First-principles data

r2SCAN ΔSCF on HSE06 geometries run on amorphous La2O3/amorphous SiO2 heterostructure, O atom (bonded to 2 Si at 1.62 to 1.64 Å with an angle of 124°; 6.2 Å into the amorphous SiO2 from the interface) in a stack (remark: atoms' shifts narrowly missed their lab check; one small model of the interface; includes this model's interface dipole) finished: O 1s core-electron binding energy shift (ΔCEBE), with the a-La2O3 interior average set to zero = 4.11 eV
r2SCAN-D4//ωB97X-D3(BJ) run on NH2⁻ + GaCl fragmentation channel in DEA to gaseous GaCl(NH2) (remark: not checked against measurements) finished: thermochemical reaction threshold ΔE(0 K) = 0.88 eV